formula & case & functional & Au–N(ring) Wiberg bond index \\
\hline
aqueous species Au(C$_3$H$_4$N$_2$)$_2$⁺ & linear, singlet, ligand bound by 2 ring N, protonated at ring N ×2; ligand, in any protonation state: pyrazole & ωB97M-V/SMD//B3LYP-D4 with no outer waters & 0.40 \\